PBE predicts that Ti3CN2 (space group C2/m, No. 12) (Immm order) (remark: doubtful: it includes the strain energy of another functional's geometry) has an energy relative to the C2/c order of 1.452 meV/atom.

PET-OMat-S (machine-learned potential) predicts that Pb3Se2Te (space group C2/m, No. 12) (Immm order) has an energy relative to the C2/c order of 1.252 meV/atom.